Simulation summary

Compound	Space group	Case	Theory	Remark	Result
CsB<sub>3</sub>H<sub>8</sub>	Cmcm	neutral vacancy on the B sublattice (VB) (5-fold site), cell size N<sub>atoms</sub> = 72	DFT-PBEsol	-	largest shift of a host atom 2.125 Å
YPt<sub>2</sub>Pd	P4/mmm	Al-on-Pt substitution (AlPt), 1 of 16 replaced	DFT-r2SCAN	-	density of states within about 0.4 eV of the Fermi level 0.426 states/eV per atom
YAlCO	R-3m	-	DFT-PBEsol	-	bulk modulus 162 GPa
In2Al5P4As3	R3m	neutral In vacancy (site 2 of 2), 42-atom cell, from the pure elements	r²SCAN+rVV10	doubtful: it includes the strain energy of another functional's geometry	formation energy 3.10 eV
Mg<sub>5</sub>CuO<sub>6</sub>	C2/m	Au-on-Cu substitution (AuCu), 1 of 4 replaced	DFT-PBEsol	-	substitution energy 2.38 eV
Nb<sub>3</sub>Te<sub>2</sub>	I4/mmm	P-on-Te substitution (PTe), 1 of 10 replaced	rev-vdW-DF2	-	substitution energy -0.34 eV
VAu3	P4/nmm	(001) surface, 13.3 Å film	DFT-HSE06	-	work function 4.91 eV
CdHg<sub>3</sub>Zn<sub>4</sub>S<sub>8</sub>	P3m1	neutral vacancy on the S sublattice (VS) (site 6 of 8), cell size N<sub>atoms</sub> = 48	DFT-r2SCAN	-	theoretical widest gap near the Fermi level 0.771 eV; theoretical gap between filled and empty levels 0.771 eV
EuPt<sub>4</sub>In	F-43m	K-on-Eu substitution (KEu), 1 of 4 replaced	DFT-PBEsol	-	substitution energy 3.10 eV
Ag<sub>3</sub>Al<sub>5</sub>	P2/m	neutral Ag-on-Al antisite defect (AgAl) (next to 3 Ag and 9 Al), 32-atom supercell, Ag-rich conditions	DFT-r2SCAN	-	formation energy 0.13 eV
NbNiGe (001) surface	I4/mmm	film thickness 12.9 Å	DFT-HSE06	doubtful: it includes the strain energy of another functional's geometry	surface energy 2.08 J/m2
La3Ru2Zn9	C2/m	Y substituting for La (17-fold site), 1 in 6	PET-OMat-S (machine-learned potential)	-	substitution energy -0.12 eV
(101)-oriented tetragonal Sc₄IrBi₂ surface	I4/mcm, no. 140	12.3 Å film	DFT-r2SCAN	-	mean distance to the nearest neighbour 2.736 Å; distance between the film's outermost nuclei 11.05 Å; shortest distance between two atoms 2.460 Å
Y<sub>4</sub>Al<sub>3</sub>Zn<sub>3</sub>	Amm2	-	PET-MAD-S 1.6 (machine-learned potential)	-	shear modulus (Hill average) 41.17 GPa; Young's modulus (Hill average) 100.5 GPa; highest zone-centre vibration of the computed cell 348.4 cm⁻¹; energy of mixing from Y2Al3 and Y2Zn3 in the Cmcm structure -12.48 meV/atom; Poisson's ratio (Hill average) 0.220; longitudinal speed of sound in a polycrystal 4.892 km/s
LiCl<sub>2</sub> (100) surface	P-1	film thickness 17.5 Å	DFT-PBEsol	-	mean distance to the nearest neighbour 2.255 Å; distance between the film's outermost nuclei 15.45 Å; shortest distance between two atoms 2.053 Å
CaRhAsF	P4/nmm	-	DFT-PBEsol	-	density of states within about 0.2 eV of the Fermi level 0.477 states/eV per atom; shear modulus (Hill average) 43.54 GPa; Young's modulus (Hill average) 111.9 GPa; elastic constant C11 156.0 GPa; elastic constant C12 62.73 GPa; elastic constant C13 64.40 GPa
LiSr<sub>4</sub>Fe<sub>3</sub>O<sub>12</sub>	Im-3m	neutral vacancy on the O sublattice (VO) (next to 1 Fe), cell size N<sub>atoms</sub> = 40	DFT-HSE06	-	density of states within about 0.4 eV of the Fermi level 0.114 states/eV per atom; spin polarisation near the Fermi level 17.48 %; largest spin moment on one atom 3.117 μB
LaZn<sub>4</sub> (110) surface	Cmcm	film thickness 15.9 Å	DFT-r2SCAN	-	density of states within about 0.2 eV of the Fermi level 0.575 states/eV per atom
Cu2ZnGeSTe3	Cm	Au substituting for Zn, 1 in 4	DFT-HSE06	-	density of states within about 0.4 eV of the Fermi level 0.214 states/eV per atom
beta-CdC<sub>2</sub>O<sub>4</sub>	-	Si-on-C substitution (SiC), doped with 25% silicon	DFT (LDA)	-	theoretical widest gap near the Fermi level 2.385 eV; theoretical gap between filled and empty levels 2.385 eV
ZnSnO3	C2	-	PBEsol+D3	doubtful	hole mass (harmonic mean over directions) 1.497 m_e
V<sub>3</sub>B<sub>2</sub>	P4/mbm	As-on-vanadium substitution (As<sub>V</sub>) (12-fold site), 1 of 18 replaced	r²SCAN-L	doubtful: it includes the strain energy of another functional's geometry	substitution energy 2.05 eV
WMo2CrN4	P-6m2	neutral W vacancy, 32-atom cell, from the pure elements	DFT-PBEsol	-	formation energy 1.17 eV
AgCu2SbSe4	I-42m	neutral Sb-on-Se antisite, 32-atom cell	SG4	-	density of states within about 0.4 eV of the Fermi level 0.348 states/eV per atom
Cu<sub>3</sub>PSe<sub>4</sub>	I-42m	Sb-on-P substitution (SbP), 1 of 5 replaced	DFT-r2SCAN	-	substitution energy -0.08 eV
LaY<sub>2</sub>RhPd<sub>2</sub>Sn<sub>3</sub> (010) surface	Amm2	film thickness 12.9 Å	AM05	-	theoretical band gap 0.00 eV
PtPbBi<sub>6</sub>I<sub>12</sub>	R-3	-	GW (G0W0@r²SCAN)	-	theoretical widest gap near the Fermi level 1.943 eV; theoretical gap between filled and empty levels 1.943 eV
Ti<sub>4</sub>Mo<sub>3</sub>	-	film, in (10-11) orientation,, roughly 11 Å in thickness, a {433} face of the cubic parent, outermost titanium substituted with niobium	DFT-r2SCAN	-	work function 3.38 eV
In3Al2N5	Imm2	neutral In interstitial, 30-atom cell	DFT-r2SCAN	-	largest shift of a host atom 1.014 Å
Hf<sub>4</sub>In<sub>2</sub>BN	P-3m1	-	PET-MAD-S 1.6 (machine-learned potential)	-	lowest optical phonon at the zone centre (negative if imaginary) 40.61 cm⁻¹
V<sub>3</sub>Cr<sub>3</sub>Mn<sub>2</sub>	Pmmm	neutral vacancy on the vanadium sublattice (v<sub>V</sub>) (site 3 of 3), cell size N<sub>atoms</sub> = 32	SCAN+rVV10	-	density of states within about 0.4 eV of the Fermi level 0.723 states/eV per atom
ilmenite-type LiNbO3	R-3	Bi substituting for Nb, 1 in 8	DFT-HSE06	-	substitution energy 8.03 eV